First-principles data

According to r²SCAN, IrInS (Pmn21) (remark: doubtful) has a mean electron effective mass of 1.82 electron masses.
At the HSE06 level, MgIn2GeN4 (I-42m) (remark: without LO-TO splitting) shows a highest zone-center phonon frequency of 713 cm⁻¹.
At the r²SCAN level, Ga3AlAsBi3 (Pmm2) shows a calculated band gap of 0.00 eV.
According to r²SCAN, VF2Cl2 (P2/c) (P = 4.5 GPa) has a largest spin moment on one atom of 0.905 μB.
At the PET-MAD-S 1.6 (machine-learned potential) level, Cs2AuH (R-3m) shows an elastic constant C44 of 9.67 GPa, a Poisson's ratio (Hill average) of 0.210, a longitudinal speed of sound in a polycrystal of 1.934 km/s, a transverse speed of sound in a polycrystal of 1.172 km/s and an elastic Debye temperature of 113.3 K.
At the HSE06 level, Ta2Nb2Co4Si3Ge (I-42m) shows a density of 8.948 g/cm³, a mean distance to the nearest neighbour of 2.405 Å, a lattice constant a of 5.587 Å, a lattice constant c of 11.18 Å, a mean distance from Si to its 4 nearest neighbours of 2.411 Å and a mean distance from Ge to its 4 nearest neighbours of 2.446 Å.
At the r²SCAN level, CsKZn2P2 (P-3m1) shows a density of 3.846 g/cm³, a mean distance to the nearest neighbour of 2.772 Å, a lattice constant a of 4.078 Å, a lattice constant c of 10.93 Å and a mean distance from the K site to its 12 nearest neighbours of 3.462 Å.
At the LAK level, α′-Ag3In shows a density of states within about 0.2 eV of the Fermi level of 0.315 states/eV per atom and a mean Fermi velocity of 12.25 10⁵ m/s.
According to r2SCAN+D4, GaAl4N5 (I4/m) (at 16 GPa) has a calculated band gap of 4.66 eV.
At the r²SCAN level, ordered ScAl0.5In0.5 (Fm-3m) (using the Sc2ZnIn cell parameters) shows a mean distance to the nearest neighbour of 2.985 Å and a mean distance from the Al site to its 8 nearest neighbours of 2.985 Å.
At the PBEsol level, Hf2CS (R3m) shows a resistivity times mean free path, ρλ (along c) of 127.0 10⁻¹⁶ Ω m², a Poisson's ratio (Hill average) of 0.208, a longitudinal speed of sound in a polycrystal of 5.699 km/s, a transverse speed of sound in a polycrystal of 3.459 km/s and an elastic Debye temperature of 467.1 K.
According to optB88-vdW, ordered ZrSe0.25S0.75 (I4mm) (remark: doubtful: it includes the strain energy of another functional's geometry) has a formation energy of -1.54 eV per atom.
At the PBEsol level, WNbGe2 (P-6m2) shows a lowest optical phonon at the zone centre (negative if imaginary) of 137.3 cm⁻¹.
According to HSE06, GaAl2As2Sb (I-4m2) has a calculated smallest direct gap of 1.706 eV.
At the OFR2 level, Co2Si (Fm-3m) ((001) biaxial strain, ε = -2%) shows a calculated band gap of 0.00 eV. In the lab, unstrained Co2Si (Pnma) shows a band gap of 0 eV (metallic, no gap).
According to PBEsol+D3(BJ)-ATM, MgAg2SiSe4 (I-42m) has a bulk modulus of 62 GPa.